[r2SCAN meta-GGA] A15 Mo3Os [Pm-3n]: density = 12.94 g/cm^3, decomposition energy (negative if stable) = 22 meV atom⁻¹, atomisation energy per atom = 6.21 eV per atom, Fermi-level density of states = 0.91 per eV per atom; vs observed: density = 13.1 g/cm³ (approximate)
[r2SCAN meta-GGA] La2Pt3P [R-3m]: density = 12.75 g/cm^3, decomposition energy (negative if stable) = 310 meV atom⁻¹, atomisation energy per atom = 5.76 eV per atom, Fermi-level density of states = 0.52 per eV per atom
[r2SCAN meta-GGA] Cu2ZnSnSeS3 [Cm]: density = 4.91 g/cm^3, decomposition energy (negative if stable) = 16 meV atom⁻¹, atomisation energy per atom = 3.52 eV per atom
[r2SCAN+rVV10] Ba2ZnIn3 [Cm]: density = 6.26 g/cm^3, decomposition energy (negative if stable) = 18 meV atom⁻¹, atomisation energy per atom = 2.90 eV per atom, Fermi-level density of states = 0.44 per eV per atom
[r2SCAN+rVV10] AgCd2InS4 [Pmn21]: density = 4.84 g/cm^3, decomposition energy (negative if stable) = 4 meV atom⁻¹, atomisation energy per atom = 3.27 eV per atom
[r2SCAN meta-GGA] NpIn3 [Pm-3m]: density = 9.68 g/cm^3, decomposition energy (negative if stable) = -64 meV atom⁻¹
[r2SCAN meta-GGA] Mn3Ge2 [R-3m]: density = 6.83 g/cm^3, decomposition energy (negative if stable) = 64 meV atom⁻¹, atomisation energy per atom = 3.61 eV per atom, Fermi-level density of states = 0.41 per eV per atom
[r2SCAN meta-GGA] Ba3Ag3In [Cmcm]: density = 6.11 g/cm^3, decomposition energy (negative if stable) = 32 meV atom⁻¹, atomisation energy per atom = 2.78 eV per atom, Fermi-level density of states = 0.70 per eV per atom
[r2SCAN meta-GGA] Ti2IrGa3 [P63/mmc]: density = 9.04 g/cm^3, decomposition energy (negative if stable) = 77 meV atom⁻¹, atomisation energy per atom = 4.77 eV per atom, Fermi-level density of states = 0.42 per eV per atom
[r2SCAN meta-GGA] Cu5As [Cmmm]: density = 8.85 g/cm^3, decomposition energy (negative if stable) = 34 meV atom⁻¹, atomisation energy per atom = 3.69 eV per atom, Fermi-level density of states = 0.30 per eV per atom
[r2SCAN meta-GGA] AlTi3N4 [Pm-3m]: density = 5.07 g/cm^3, decomposition energy (negative if stable) = 169 meV atom⁻¹, atomisation energy per atom = 6.30 eV per atom, Fermi-level density of states = 0.37 per eV per atom
[r2SCAN+rVV10] AgZnGaTe3 [I-42d]: density = 5.88 g/cm^3, decomposition energy (negative if stable) = 10 meV atom⁻¹, atomisation energy per atom = 2.94 eV per atom
[r2SCAN+U] Cu2VO3(AsO4) [Cm]: density = 4.44 g/cm^3, decomposition energy (negative if stable) = 9 meV atom⁻¹
[r2SCAN meta-GGA] MgAlCrO4 [Imma]: density = 4.01 g/cm^3, decomposition energy (negative if stable) = 3 meV atom⁻¹, atomisation energy per atom = 5.82 eV per atom
[r2SCAN meta-GGA] DyFe2B2 [Fddd]: density = 8.03 g/cm^3, decomposition energy (negative if stable) = 123 meV atom⁻¹, Fermi-level density of states = 0.29 per eV per atom
[r2SCAN meta-GGA] BaGa(BO3)F2 [P63/m]: density = 5.07 g/cm^3, decomposition energy (negative if stable) = -21 meV atom⁻¹, atomisation energy per atom = 5.69 eV per atom